When trigonal ordered Sn0.25Si0.25Ge0.5 (P3m1, trigonal) (+1.2% uniaxial strain along [11-20]) is calculated with r2SCAN (remark: without LO-TO splitting), the highest optical phonon frequency at Γ is 383 cm⁻¹. We ran PBE on B2 AlRu (Pm-3m) (remark: without LO-TO splitting) and found that its highest optical phonon frequency at Γ is 311 cm⁻¹. When D022 titanium trialuminide is calculated with PET-OMAD-S (machine-learned potential) (remark: without LO-TO splitting), the highest optical phonon frequency at Γ is 334 cm⁻¹. We ran SevenNet-0 (machine-learned potential) on tetragonal Ca2Cu3O4Cl2 (I4/mmm, tetragonal) (remark: without LO-TO splitting) and found that its highest optical phonon frequency at Γ is 589 cm⁻¹. We ran r2SCAN on Cs2AuCuO2 (C2/m) (remark: without LO-TO splitting) and found that its highest optical phonon frequency at Γ is 608 cm⁻¹. We ran SevenNet-0 (machine-learned potential) on cubic sodium tantalate (+3% biaxial strain in the (001) plane) (remark: without LO-TO splitting) and found that its highest optical phonon frequency at Γ is 547 cm⁻¹. We ran PBE+D3(BJ) on rhombohedral Bi2S3 (bismuth sulfide) (R-3m, rhombohedral) (remark: without LO-TO splitting) and found that its highest optical phonon frequency at Γ is 264 cm⁻¹. When rock-salt ZrN (Fm-3m) is calculated with PBEsol (remark: without LO-TO splitting), the highest optical phonon frequency at Γ is 503 cm⁻¹. When hexagonal TiSiC2 (P63mc, hexagonal) (-1.5% biaxial strain in the (0001) plane) is calculated with PBEsol (remark: without LO-TO splitting), the highest optical phonon frequency at Γ is 813 cm⁻¹. We ran PBEsol on Tl (P63/mmc) (remark: without LO-TO splitting) and found that its highest optical phonon frequency at Γ is 90 cm⁻¹. We ran PET-OMat-S (machine-learned potential) on Li3Bi (P63/mmc) (remark: without LO-TO splitting) and found that its highest optical phonon frequency at Γ is 389 cm⁻¹. We ran SevenNet-0 (machine-learned potential) on cubic MgLi2 (Fd-3m, cubic) (remark: without LO-TO splitting) and found that its highest optical phonon frequency at Γ is 464 cm⁻¹.